Computed values

crystal, space group, functional, remark, lowest optical phonon at the zone centre (negative if imaginary) [cm⁻¹]
FeRhPdNi, Pmmm, SevenNet-0 (machine-learned potential), doubtful: it relaxed to a cell whose proportions differ from the given one's by over 8%, 105.8